Crystal, Case, Functional, Remark, Result
"phosphosilicate glass (P/Si molar ratio 0.125, simulated as Si32P4O74)", "reaction P=O + HCl → P(Cl)-OH of one molecule with one P=O bond, at one 1.45 Å bond picked for a low transition state, with the attacked P bonded to 4 O, and the double bond's O to 1 P, in the product", r2SCAN+rVV10, the glass is a bond-switching model, Bader atomic charge Q of the attacked phosphorus centre 3.51 e; Bader net atomic charge q(O) of the double-bond oxygen -1.40 e; net Bader charge on the reacting molecule's Cl -0.52 e; Bader effective charge of the H atom that undergoes transfer 0.67 e
borophosphosilicate glass (BPSG) with 3 B and 2 P atoms per 14 Si atoms (Si28B6P4O75 cell), "reaction P-O + HBr → P-Br + H-O of one molecule with one P-O bond, at one 1.58 Å bond picked as typical, with the attacked P bonded to 4 O, and the leaving O to 1 B and 1 P at an angle of 140° to the bond, before the molecule comes", r2SCAN+rVV10, the glass is a bond-switching model, Bader atomic charge Q of the attacked phosphorus centre 3.77 e; Bader charge on the leaving O atom -1.59 e